Calculations on an O vacancy near the interface of SiO2 on 4H-SiC(11-20) (0.6 Å into the amorphous SiO2 from interface 1, at a site bonded to 2 Si) with HSE06 hybrid DFT (remark: one site in one model; this method missed its lab check) yield an ε_vert(+1 → 0) − E_VBM of 4H-SiC of 0.99 eV, a relaxation energy after the vertical transition from charge +1 to 0 of 0.86 eV, an ε_vert(0 → +1) − E_VBM of 4H-SiC of -0.14 eV, a relaxation energy after the vertical transition from charge 0 to +1 of 0.27 eV and a mass-weighted atomic displacement on charge capture or emission, ΔQ (+1/0) of 1.6 amu^½ Å.